DFT results

oxygen monovacancy in the near-interface region of nitrogen-incorporated SiO₂ on the 4H-SiC polar faces, 2.0 Å into the amorphous SiO2 from interface 1, the Si face, (0001), of 4H-SiC against nitrided SiO2, at a site bonded to 2 Si / r2SCAN (remark: one site in one model; shallow levels aren't counted; probably a metastable form) / stable charge state in the p-type limit (EF at the top of the 4H-SiC valence band) 2 e